Formula & Case & Method & Remark & Result \\
\hline
α-cristobalite SiO$_2$(101) surface with 4.9 single silanols/nm² & etch step (*O)3SiF + HCl(g) + H2O(g) → (*O)2SiClF + *OH + H2O(g) (HCl breaking the Si-O back bond, with H2O as the proton's relay), 1.63 nm² cell & RPBE//r2SCAN+rVV10 & r2SCAN+rVV10 missed its lab check on barriers; a lower adsorbed state, with the proton already passed, may exist & E(TS) − E(adsorbed reactants) 1.92 eV \\
clean Si(001)-2×1 & reaction SiH2Cl2(g) → SiHCl2* + H* (dissociative adsorption) at neighbouring atoms of two dimers in one row (bare Si and bare Si), 2.36 nm² cell & HSE06-D3(BJ)//r2SCAN+rVV10 & r2SCAN+rVV10 missed its lab check on barriers; the path was followed in a higher electronic state & surface reaction barrier from the adsorbed reactant, E$_{act}$ 0.35 eV; saddle-point energy relative to the separated reactants -0.23 eV; reverse barrier height E$_b$,rev 2.09 eV; overall reaction barrier, maximum energy rise from any state to a subsequent state 0.35 eV \\